Computed values

Cu10InSn in C2/m, -0.8% biaxial strain in the (010) plane / DFT-r2SCAN / lowest zone-center optical phonon frequency (negative if imaginary): 44.95 cm-1
RhAsSe in P213, +0.75% biaxial strain in the (111) plane / DFT-PBEsol / lowest zone-center optical phonon frequency (negative if imaginary): 122.1 cm-1 / average electronic part of the relative permittivity: 21.39 / directionally averaged long-wavelength refractive index: 4.625